Simulation summary

amorphous ternary oxide containing indium and gallium in a mole ratio of 1 to 2, Ga atom (bonded to 5 O at 1.88 to 1.99 Å), defect-free, quenched sample 5 by HSE06 on r2SCAN geometries (remark: such values missed their lab check; a learned potential made the glass) -> quadrupole coupling C_Q of ⁷¹Ga 9.4 MHz
amorphous form of Ga2O3, Ga atom (bonded to 4 O; 3.32 Å from the defect) at an O vacancy holding one H (charge -1; as H on metal; the missing O was bonded to 3 Ga; nearest metals Ga at 1.5 Å, Ga at 1.7 Å, Ga at 2.0 Å, Ga at 3.1 Å and Ga at 3.3 Å) by r2SCAN (remark: such values missed their lab check; a learned potential made the glass; metals trap two of the electrons) -> quadrupole coupling C_Q of ⁷¹Ga 15.0 MHz, field-gradient asymmetry η 0.26
amorphous In-Ga oxide (In:Ga = 2:1), Ga atom (bonded to 5 O at 1.84 to 2.05 Å), defect-free, quenched sample 8 by r2SCAN (remark: such values missed their lab check; a learned potential made the glass) -> quadrupole coupling C_Q of ⁷¹Ga -10.9 MHz, field-gradient asymmetry η 0.65
amorphous Ga-Zn oxide (Ga:Zn = 5:1), Ga atom (bonded to 5 O at 1.86 to 2.04 Å) (the lower in coupling of 2 such), defect-free, quenched sample 8 by r2SCAN (remark: such values missed their lab check; a learned potential made the glass; the sign means little, as η is near 1) -> quadrupole coupling C_Q of ⁷¹Ga -16.2 MHz, field-gradient asymmetry η 0.97
amorphous 1:3:2 indium-gallium-zinc oxide, Ga atom (bonded to 4 O at 1.81 to 1.92 Å), defect-free, quenched sample 8 by HSE06 on r2SCAN geometries (remark: such values missed their lab check; a learned potential made the glass) -> quadrupole coupling C_Q of ⁷¹Ga 13.9 MHz
amorphous ternary oxide containing gallium and zinc in a mole ratio of 1 to 1, Ga atom (bonded to 4 O; 3.61 Å from the defect) at an O vacancy (charge +2; the missing O was bonded to 2 Ga and 1 Zn; nearest metals Ga at 2.0 Å, Ga at 2.1 Å, Zn at 2.5 Å, Ga at 3.3 Å and Ga at 3.4 Å) by HSE06 on r2SCAN geometries (remark: such values missed their lab check; a learned potential made the glass) -> quadrupole coupling C_Q of ⁷¹Ga 23.5 MHz
amorphous 2:3:1 indium-gallium-zinc oxide, Ga atom (bonded to 4 O; 3.08 Å from the defect) at an O vacancy holding one H (charge -1; as H on metal; the missing O was bonded to 1 In, 1 Ga and 1 Zn; nearest metals In at 1.8 Å, Zn at 2.1 Å, Ga at 2.3 Å, In at 3.2 Å and In at 3.3 Å) by r2SCAN (remark: such values missed their lab check; a learned potential made the glass; it may ionize in a larger cell; metals trap two of the electrons, and in HSE06 such forms are almost never as stable as charge +1; includes a lasting rearrangement of the glass) -> quadrupole coupling C_Q of ⁷¹Ga -16.1 MHz, field-gradient asymmetry η 0.88
amorphous ternary oxide containing indium and gallium in a mole ratio of 1 to 5, Ga atom (bonded to 4 O at 1.81 to 1.84 Å), defect-free, quenched sample 3 by HSE06 on r2SCAN geometries (remark: such values missed their lab check; a learned potential made the glass) -> quadrupole coupling C_Q of ⁷¹Ga 16.1 MHz
amorphous In-Ga oxide (In:Ga = 1:1), Ga atom (bonded to 4 O; 3.45 Å from the defect) at two interstitial H from a split H2 (charge 0; as one H on metal and a hydroxyl; the metals nearest to either H are In at 1.8 Å, Ga at 2.3 Å, In at 2.7 Å, In at 2.7 Å and In at 2.8 Å) by LAK on r2SCAN geometries (remark: such values missed their lab check; a learned potential made the glass) -> quadrupole coupling C_Q of ⁷¹Ga 14.8 MHz
amorphous 1:4:1 indium-gallium-zinc oxide, Ga atom (bonded to 4 O; 3.74 Å from the defect) at an O vacancy (charge 0; the missing O was bonded to 2 Ga and 1 Zn; nearest metals Ga at 1.5 Å, Ga at 1.6 Å, Zn at 2.2 Å, Zn at 3.6 Å and Zn at 3.6 Å) by LAK on r2SCAN geometries (remark: such values missed their lab check; a learned potential made the glass) -> quadrupole coupling C_Q of ⁷¹Ga 21.3 MHz
amorphous Ga-Zn oxide (Ga:Zn = 1:2), Ga atom (bonded to 4 O; 3.62 Å from the defect) at interstitial H (charge +1; as a hydroxyl; nearest metals Ga at 2.4 Å, Zn at 2.5 Å, Zn at 2.5 Å, Zn at 2.7 Å and Zn at 2.7 Å) by r2SCAN (remark: such values missed their lab check; a learned potential made the glass; includes a lasting rearrangement of the glass) -> quadrupole coupling C_Q of ⁷¹Ga -21.0 MHz, field-gradient asymmetry η 0.43
amorphous 1:3:6 indium-gallium-zinc oxide, Ga atom (bonded to 6 O; to 5 O without the defect; 2.68 Å from the defect) at interstitial H (charge -1; as a hydroxyl; nearest metals Zn at 2.5 Å, Ga at 2.5 Å, Zn at 2.5 Å, Ga at 2.7 Å and Zn at 3.0 Å) by r2SCAN (remark: such values missed their lab check; a learned potential made the glass; metals trap two of the electrons, and in HSE06 such forms are almost never as stable as charge +1; includes a lasting rearrangement of the glass) -> quadrupole coupling C_Q of ⁷¹Ga -16.0 MHz, field-gradient asymmetry η 0.21
amorphous ternary oxide containing gallium and zinc in a mole ratio of 1 to 5, Ga atom (bonded to 4 O; to 5 O without the defect; 3.08 Å from the defect) at an O vacancy holding one H (charge -1; as H on metal; the missing O was bonded to 1 Ga and 3 Zn; nearest metals Ga at 1.6 Å, Zn at 1.8 Å, Zn at 2.1 Å, Zn at 2.7 Å and Ga at 3.2 Å) by HSE06 on r2SCAN geometries (remark: such values missed their lab check; a learned potential made the glass; metals trap two of the electrons, and in HSE06 such forms are almost never as stable as charge +1) -> quadrupole coupling C_Q of ⁷¹Ga -17.7 MHz
a-InGaZnO4 (cooling rate 270 K/ps), Ga atom (bonded to 4 O; 3.55 Å from the defect) at an O vacancy with one H 2.1 Å away (charge -1; as H on metal; the missing O was bonded to 1 Ga and 3 Zn; the metals nearest to the vacant site are Ga at 1.7 Å, Zn at 1.8 Å, Zn at 2.0 Å, Zn at 2.6 Å and Zn at 2.7 Å) by LAK on r2SCAN geometries (remark: such values missed their lab check; a learned potential made the glass; it may ionize in a larger cell; metals trap two of the electrons, and in HSE06 such forms are almost never as stable as charge +1; includes a lasting rearrangement of the glass; the sign means little, as η is near 1) -> quadrupole coupling C_Q of ⁷¹Ga -12.9 MHz
amorphous 1:2:1 indium-gallium-zinc oxide, Ga atom (with a share of the trapped electrons; neighbours O at 1.89, 1.93 and 1.96 Å; nearest metal Ga at 2.44 Å; 1.55 Å from the defect) at an O vacancy (charge 0; the missing O was bonded to 2 Ga and 1 Zn; nearest metals Ga at 1.6 Å, Ga at 1.9 Å, Zn at 2.6 Å, Ga at 3.0 Å and Ga at 3.1 Å) by r2SCAN (remark: such values missed their lab check; a learned potential made the glass; the sign means little, as η is near 1) -> quadrupole coupling C_Q of ⁷¹Ga -20.6 MHz, field-gradient asymmetry η 0.90
amorphous 3:2:1 indium-gallium-zinc oxide, Ga atom (bonded to 4 O at 1.79 to 1.90 Å), defect-free, quenched sample 4 by HSE06 on r2SCAN geometries (remark: such values missed their lab check; a learned potential made the glass) -> quadrupole coupling C_Q of ⁷¹Ga 23.2 MHz